Task: estimate the r²SCAN result for Ga2O3 [R-3c] (corundum-type structure, in shear on (0001) along [2-1-10], other stresses relaxed).
Answer: ΔV/V0 at shear strain γ = 15.1% 2.1 %, ΔV/V0 at shear strain γ = 15.8% 2.3 %, ΔV/V0 at shear strain γ = 16.2% 2.5 %, ΔV/V0 at shear strain γ = 16.6% 2.8 % and ΔV/V0 at shear strain γ = 17.5% 5.3 %

Task: estimate the HSE result for the N_O–Al_Ge pair in rutile GeO2 (charge +1, spin 1/2, about C1 symmetry, nucleus: O with 2 Ge at 1.85 to 1.87 Å and 1 Al at 1.92 Å, 2.39 Å from the atom with the most spin) (remark: this charge is never the stable one).
Answer: ¹⁷O Fermi contact term -9.61 MHz, ¹⁷O dipolar hyperfine coupling T (A∥ = a_iso + 2T) -12.4 MHz, ¹⁷O quadrupolar coupling constant CQ 6.33 MHz, asymmetry parameter of the electric-field-gradient (EFG) tensor 0.72, atomic spin population (Voronoi partitioning) 0.068 electrons and s-projected spin magnetization within the atom's PAW sphere 0.002 electrons

Task: estimate the r2SCAN ΔSCF on r2SCAN+rVV10 geometries result for a Si atom (in C2H7O3Si; bonded to 3 O, and to O of the surface) of the adsorbed product of the step O-Si(OMe)3* + H2O → O-Si(OH)(OMe)2* + MeOH (earlier: Si(OMe)4 binds at O-H and loses OMe as MeOH) on amorphous SiO2 with 4.1 OH per nm² (coverage 0.69 per nm²) (remark: not checked against measurements; one small patch, and a learned potential made the glass; the surface is metastable, as it has a lower form; the product may have lower forms).
Answer: core-level Si 2p3/2 binding-energy shift (relative to Si bonded to 4 O in gaseous Si(OMe)4) 0.44 eV, initial-state part of the Si 2p3/2 shift (relative to Si bonded to 4 O in gaseous Si(OMe)4) 0.97 eV and final-state (screening) part of the Si 2p3/2 shift (relative to Si bonded to 4 O in gaseous Si(OMe)4) -0.53 eV

Task: estimate the harmonic transition-state theory on optB88-vdW//rev-vdW-DF2 result for Si2H6(ads) → SiH3SiH2(ads) + H(ads) on Ru(10-15) at a Si precoverage of 5.9 nm⁻² (1.35 nm² cell) (remark: the same calculation in rev-vdW-DF2 missed its lab check on clean surfaces' barriers; an adsorbate has partly split; an adsorbed state may be short-lived; it may split as it lands).
Answer: log10 k_fwd (s⁻¹) at 200 °C 13.0, log10 k_fwd (s⁻¹) at 300 °C 13.1 and log10 k_fwd (s⁻¹) at 400 °C 13.1